Calculated properties

1. gas-phase ion-pair formation e⁻ + ZnMe(SH) → ZnMe⁺ + SH⁻ + e⁻: r²SCAN-D4//ωB97X-D3(BJ) (remark: not checked against measurements) thermochemical threshold energy at 0 K 8.88 eV
2. the gas-phase dissociative electron attachment e⁻ + BeMe → Be + CH3⁻: r²SCAN-D4//ωB97X-D3(BJ) (remark: not checked against measurements) thermochemical threshold energy at 0 K 2.51 eV
3. gas-phase dissociative electron attachment e⁻ + ZnH(NHtBu) → Zn(NHtBu)⁻ + H: B2GP-PLYP-D3(BJ)//ωB97X-D3(BJ) (remark: not checked against measurements) thermochemical threshold energy at 0 K 2.16 eV
4. dissociative electron attachment to gas-phase VO₂Cl yielding VO₂⁻ + Cl: r²SCAN-D4//ωB97X-D3(BJ) (remark: not checked against measurements) thermochemical threshold energy at 0 K 2.49 eV
5. the gas-phase dissociative electron attachment e⁻ + CF3CH2CH3 → CF3CH2⁻ + CH3, parent molecule: 1,1,1-trifluoropropane: r²SCAN-D4//ωB97X-D3(BJ) (remark: not checked against measurements) thermochemical threshold energy at 0 K 2.30 eV
6. gas-phase electron-impact dissociative ionization WCl₂(OH) + e⁻ → Cl⁺ + WCl(OH) + 2e⁻: B2GP-PLYP-D3(BJ)//ωB97X-D3(BJ) (remark: not checked against measurements; a ground state's spin is unsure) thermochemical threshold energy at 0 K 17.11 eV
7. the gas-phase dissociative ionization e⁻ + HfMeCl → HfCl + CH3⁺ + 2 e⁻: PBE0-D3(BJ)//ωB97X-D3(BJ) (remark: not checked against measurements) thermochemical threshold energy at 0 K 13.11 eV
8. gas-phase dissociative ionization e⁻ + SiH2Et2 → SiHEt2⁺ + H + 2 e⁻: ωB97M-V//ωB97X-D3(BJ) (remark: not checked against measurements) thermochemical threshold energy at 0 K 10.35 eV
9. the gas-phase dissociative electron attachment e⁻ + HfCl → Hf + Cl⁻: CCSD(T)//ωB97X-D3(BJ) (remark: not checked against measurements; an atom's spin-orbit lowering may be too small) thermochemical threshold energy at 0 K 1.59 eV
10. gas-phase dissociative electron attachment e⁻ + WCl5(NHMe) → WCl4(NHMe)⁻ + Cl: ωB97M-V//ωB97X-D3(BJ) (remark: not checked against measurements; far from the other functionals) thermochemical threshold energy at 0 K -1.26 eV
11. gas-phase dissociative ionization e⁻ + RuCpEt → RuEt + Cp⁺ + 2 e⁻: r²SCAN-D4//ωB97X-D3(BJ) (remark: not checked against measurements; a species has a lower, rearranged form) thermochemical threshold energy at 0 K 12.30 eV
12. gas-phase EI fragmentation WH₂ + e⁻ → [WH]⁺ + H + 2e⁻: PBE0-D3(BJ)//ωB97X-D3(BJ) (remark: not checked against measurements) thermochemical threshold energy at 0 K 10.88 eV